{"formula": "atomic P adsorbate on the NiAl (110) facet terminated by both Al and Ni", "case": "lowest-energy site at a coverage of 1.4 P/nm²", "xc": "rev-vdW-DF2", "lowest of three vibrational eigenfrequencies with only the P atom free to move [cm-1]": 204, "middle of the three vibrational frequencies of P (host atoms fixed) [cm-1]": 250, "wavenumber ν̃ of the highest of three localised phosphorus vibrations in a static lattice [cm-1]": 272}